crystal & symmetry & expt. & functional & remark & formation energy [eV per atom] \\
\hline
NaInS2 & No. 156 & - & DFT (r2SCAN) & - & -1.0 \\
V3P & No. 223 & - & SevenNet-0 (machine-learned potential) & - & -0.6 \\
NaLiS & No. 131 & - & hybrid DFT (HSE06) & - & -1.2 \\
Ga2SeS & C2/m & - & PBEsol+D3(BJ) & doubtful: it includes the strain energy of another functional's geometry & -0.6 \\
ordered Nb0.75Ta0.25Mo & No. 123 & - & PET-MAD-S 1.6 (machine-learned potential) & - & -0.1 \\
Cu2Ga2O5 & No. 160 & - & DFT-PBEsol & - & -1.2 \\
Nb6PtSn & No. 200 & - & DFT (r2SCAN) & - & -0.3 \\
InHf2Ti & No. 123 & - & r2SCAN+SOC & - & -0.1 \\
Ta2NbN3 & P-62c & - & DFT (LDA) & - & -1.6 \\
Sr3MoO6 & No. 12 & - & DFT-PBEsol & - & -2.7 \\
geikielite (MgTiO3) & No. 148 & formation enthalpy -1576.2 kJ/mol & revTPSS & doubtful: it includes the strain energy of another functional's geometry & -3.0 \\
Ga4BP4Sb & R3m & - & DFT-PBEsol & - & -0.1 \\
Ti2Pt2SnSi & R3m & - & revTPSS & - & -0.8 \\
LiNbIrIn & No. 216 & - & BLYP & - & -0.4 \\
Hg2Zn4S3Se3 & No. 156 & - & DFT (LDA) & - & -0.6 \\
LaGeAl & No. 194 & - & rVV10 & - & -0.6 \\
B2Al4P5As & P3m1 & - & SevenNet-0 (machine-learned potential) & - & -0.3 \\
SrCaPt2Al & No. 44 & - & DFT (r2SCAN) & - & -1.0 \\
ZnCuAl & Ama2 & - & DFT (r2SCAN) & - & -0.1 \\
PbGe3Si8 & No. 156 & - & r2SCAN+SOC & doubtful: it includes the strain energy of another functional's geometry & 0.1 \\
LaHfNi & P4/nmm & - & DFT (LDA) & doubtful: it includes the strain energy of another functional's geometry & -0.3 \\
Hf3Ga & No. 223 & - & DFT (LDA) & - & -0.2 \\
Y6Ge3Se2S & C2/m & - & DFT (r2SCAN) & - & -1.7 \\
Fr6S2IBr & P-6m2 & - & r2SCAN+D4 & doubtful: it includes the strain energy of another functional's geometry & -1.4 \\
GaAl2As3 & P31m & - & PET-MAD-S 1.6 (machine-learned potential) & - & -0.5 \\
ordered Mg0.5Zn0.5SiAs2 & No. 82 & - & PET-OMat-S (machine-learned potential) & - & -0.2 \\
W2IrPt & Pmm2 & - & hybrid DFT (HSE06) & doubtful: it includes the strain energy of another functional's geometry & -0.3 \\
ordered Ba0.5Sr0.5Au2O2 & No. 119 & - & SCAN+rVV10 & - & -1.3 \\
Ag3AsSe4 & P-43m & - & r2SCAN+D3(BJ) & doubtful: it includes the strain energy of another functional's geometry & 0.0 \\
Mg3Hf2TiIr3Ga3 & No. 44 & - & hybrid DFT (HSE06) & - & -0.7 \\
WPt & P-1 & - & DFT (LDA) & doubtful: it includes the strain energy of another functional's geometry & -0.2 \\
SrLaPd2As2 & P-3m1 & - & hybrid DFT (HSE06) & doubtful: it includes the strain energy of another functional's geometry & -1.3 \\